Calculated properties

formula; theory; remark; result
film of CdZnTe2(100) (P-4m2) [zincblende (110)] on Si3N4(10-10) (P31c); r²SCAN+rVV10 with HSE06 band edges; -; "valence band offset (CdZnTe2 relative to Si3N4) 0.954 eV; conduction band offset (CdZnTe2 relative to Si3N4) -3.66 eV"
Fm-3m CaF2(111) on Pnnm RuSb2(010); r²SCAN+rVV10 with HSE06 band edges; -; "valence band offset (CaF2 relative to RuSb2) -4.41 eV; conduction band offset (CaF2 relative to RuSb2) 4.56 eV"
GaAs(110) (F-43m)/SrTiO3(100) (Pm-3m) stack, fit 3; r²SCAN+rVV10; -; "ideal work of separation (W_sep) 0.676 J/m²; shortest film–substrate distance 1.97 Å; interface dipole barrier 0.356 eV"
Fm-3m Pt(111) on P63mc PbI2(0001); r²SCAN+rVV10; this method failed a lab check: work of separation; ideal work of separation (W_sep) 0.576 J/m²
AlN(11-20) (P6_3mc)/BiGaO3(001) (Pcca) stack, fit 2; r²SCAN+rVV10; -; "ideal work of separation (W_sep) 2.58 J/m²; shortest film–substrate distance 1.79 Å; interface dipole barrier -0.301 eV"
LiZnP(110) (F-43m)/Cu3NbSe4(110) (P-43m) stack; r²SCAN+rVV10; -; "ideal work of separation (W_sep) 0.880 J/m²; shortest film–substrate distance 2.22 Å; interface dipole barrier -0.235 eV"
VH2(111) (Fm-3m)/AlSb(111)B (F-43m) stack; r²SCAN+rVV10; this method failed a lab check: work of separation; ideal work of separation (W_sep) 0.950 J/m²
interface between V(110) and TiAl-terminated Ti3AlC(001) (antiperovskite type); r²SCAN+rVV10; -; "separation work 3.59 J/m²; work of adhesion (limited to the metal's work of cohesion) 3.59 J/m²; wetting angle 76.9 degrees; separation between the metal and substrate slabs 2.17 Å"